DFT results

Crystal; Case; Functional; Remark; Boron-11 hyperfine tensor eigenvalue closest to zero [MHz]; Principal ¹¹B hyperfine coupling constant with the second-largest absolute value [MHz]; Largest-magnitude principal value of A(¹¹B) [MHz]; Core polarisation term of the ¹¹B isotropic HFCC [MHz]
c-BN; C_N-S_N pair, charge +1, spin 1/2, about Cs symmetry, nucleus: B with 2 N at 1.52 Å, 1 C at 1.57 Å and 1 S at 1.81 Å, 1.57 Å from the atom with the most spin; HSE06; in a test radical the isotropic part was over 25% off the all-electron value; 9.66; 10.9; 27.5; -3.87